DFT results

| Crystal | Symmetry | System | Functional | Electron effective mass m* [m_e] |
|---|---|---|---|---|
| SnPtS4 | #164 | - | rVV10 | 0.41 |
| octalithium plumbate | #148 | under uniaxial strain of +1.6% in the [0001] direction, other dimensions fixed | r2SCAN | 0.68 |
| Bi4Se3Te3 | #6 | - | LDA | 0.12 |
| Mg3HgS2Se2 | Cm | - | LDA | 0.14 |